According to r2SCAN, a Ga atom (bonded to 4 O; 3.90 Å from the defect) at an O vacancy holding one H (charge +1; as H on metal; the missing O was bonded to 1 In and 2 Zn; nearest metals Zn at 2.0 Å, In at 2.1 Å, Zn at 2.3 Å, Ga at 2.8 Å and Ga at 3.0 Å) in amorphous InGaZnO4 (remark: not checked against measurements; a learned potential made the glass; without the cell's charged background, about 0.2 eV higher per unit of positive charge; with the core hole its sign may differ) has an initial-state contribution to the Ga 1s binding energy shift from the average over Ga atoms in the defect-free film of 0.50 eV and a defect-induced initial-state shift in the Ga 1s binding energy of the same atom of 0.11 eV.